DFT results

| formula | case | method | remark | ¹⁷O NMR quadrupolar coupling parameter C_Q [MHz] | quadrupolar asymmetry parameter ηQ |
|---|---|---|---|---|---|
| low-density amorphous InGaZnO4 (5.53 g/cm³) | O atom (bonded to 2 In and 1 Ga; to 2 In, 1 Ga and 1 Zn without the defect; 2.91 Å from the defect) at an O vacancy holding one H (charge -1; as H on metal; the missing O was bonded to 1 Ga and 2 Zn; nearest metals Ga at 1.8 Å, Zn at 2.1 Å, Zn at 2.6 Å, In at 2.9 Å and Ga at 3.1 Å) | DFT-r2SCAN | such values missed their lab check; a learned potential made the glass; the structure isn't a minimum in HSE06; it may ionize in a larger cell; metals trap two of the electrons, and in HSE06 such forms are almost never as stable as charge +1; includes a lasting rearrangement of the glass | 5.22 | 0.65 |